Computed values

| Crystal | Space group | Functional | Remark | Excess enthalpy over a mechanical mixture of C2/m PbSn₅Se₆ and C2/m PbSn₅S₆ [meV atom⁻¹] |
|---|---|---|---|---|
| monoclinic PbSn₅Se₅S | Cm | HSE06 | doubtful: it includes the strain energy of another functional's geometry | 2.288 |